First-principles data

a (110) superlattice of rock-salt SrO and BaO, 1 and 1 cation planes in turn, stress-free / LDA (remark: not checked against measurements) / energy relative to 0.5 rock-salt SrO + 0.5 rock-salt BaO 99.7 meV per formula unit